La4Ge5Si2 (P2/m, no. 10)
functional: DFT (r2SCAN)
elastic constant (C44): 61.1 GPa
elastic constant (C55): 31.7 GPa
elastic constant (C66): 63.1 GPa
elastic constant (C15): 4.6 GPa
elastic constant (C25): 2.1 GPa
elastic constant (C35): 5.9 GPa

CaYPt4 (F-43m, no. 216)
functional: DFT (r2SCAN)
shear modulus: 67.9 GPa
Young's modulus: 179 GPa
Poisson ratio: 0.32
density: 13.5 g/cm³
hydrostatic bulk modulus: 164 GPa
universal anisotropy index: 0.30